Computed values

r2SCAN meta-GGA run on VTa4Si3 in I4/mcm finished: calculated E_gap = 0.0 eV
r2SCAN meta-GGA run on (8-3-52) AlOsRu6Zr6 surface in R-3 finished: electron work function = 3.6 eV
HSE06 hybrid DFT run on PaRbAs2 in R-3m finished: calculated E_gap = 1.9 eV
r2SCAN meta-GGA run on (102) Pt2Ni3 surface in P-1 finished: surface energy = 1.8 J m-2
r2SCAN meta-GGA run on (100) SiAs2O5 surface in Cmc21 finished: surface energy = 0.0 J m-2
r²SCAN+rVV10 run on Al3InTe6 in P32 finished: bulk modulus B0 = 28 GPa
r²SCAN+rVV10 run on KSi18C18H12Br in P312 finished: self-trapping energy of the hole polaron = 0.01 eV, separation between the STH level and the top of the valence band = 0.16 eV
HSE06 hybrid DFT run on Be4Se3S in Pmn21 finished: calculated E_gap = 4.2 eV
DFT (PBEsol) run on ScCuSb in P63mc, (11-22) surface finished: surface energy = 1.3 J m-2
r2SCAN meta-GGA run on RaSi5PN9 in Pmn21 finished: volumetric mass density = 4.56 g/cc, ΔE vs. competing phases = 47 meV atom⁻¹, cohesion energy = 5.65 eV/atom
r2SCAN meta-GGA run on (010) Ag3As2O7 surface in P21/c finished: surface energy = 0.3 J m-2
rev-vdW-DF2 run on GaS in P-62c finished: total magnetic moment per atom = 0.0 μ_B/atom
r2SCAN meta-GGA run on Ti11Si5 in I422 finished: volume per atom = 16 A^3/atom
r2SCAN meta-GGA run on Ni7Mg3B2 in R-3m finished: total magnetic moment per atom = 0.0 μ_B/atom
r2SCAN meta-GGA run on (001) Nb3Ag2S6 surface in Cmc21, another cut finished: surface energy = 0.7 J m-2
r2SCAN meta-GGA run on (010) NbTa15CuAg15O48 surface in P1 finished: surface energy = 1.1 J m-2